Simulation summary

Q: What does DFT-r2SCAN give for orthorhombic Ba3Pt2Ga2 (Immm)?
A: The CIE 1976 lightness is 74, the a* value is 0.00, the CIELAB b* is 2 and the C* value in CIELAB color space is 2.

Task: estimate the r2SCAN+rVV10 result for hexagonal Sr4RhCuZn2 (P-6m2).
Answer: CIE 1976 lightness 80, a* value 1, CIELAB b* 3 and C* value in CIELAB color space 3

Q: What does DFT-r2SCAN give for orthorhombic Zr3Co (Cmcm)?
A: The CIE 1976 lightness is 81, the a* value is -2, the CIELAB b* is 3 and the C* value in CIELAB color space is 4.

Task: estimate the DFT-r2SCAN result for CaAuIn4 (Cmcm).
Answer: CIE 1976 lightness 87, a* value 2, CIELAB b* -1 and C* value in CIELAB color space 2

Task: estimate the DFT-r2SCAN result for orthorhombic Ba4Ag3Sn (Pmm2).
Answer: CIE 1976 lightness 74, a* value 1, CIELAB b* 11 and C* value in CIELAB color space 11

Q: What does DFT-r2SCAN give for TaNbW (Cmcm)?
A: The CIE 1976 lightness is 78, the a* value is 1, the CIELAB b* is 1 and the C* value in CIELAB color space is 2.

Task: estimate the DFT-r2SCAN result for hexagonal MgMn2C (P63/mmc).
Answer: CIE 1976 lightness 74, a* value 2, CIELAB b* 3 and C* value in CIELAB color space 4

Task: estimate the DFT-r2SCAN result for orthorhombic Ba2Ag5Zn5 (Amm2).
Answer: CIE 1976 lightness 85, a* value 1, CIELAB b* 6 and C* value in CIELAB color space 6